## bilayer of MoSiGeN4 (N-Si-N-Mo-N-Ge-N from the bottom) on MoSi2N4 midway between AbBcBbA BaAcAaB and AbBcBbA CbBaBbC stacking, sites labeled bottom to top, uppercase for anions and lowercase for cations, strained to the same lattice parameter
r2SCAN+rVV10 results
remark: not checked against measurements
energy relative to the AbBcBbA BaAcAaB stacking: 36.47 meV per unit cell
d_int (distance between the layers' facing atomic planes): 3.083 Å
potential step ΔV (upper minus lower vacuum): -581.5 mV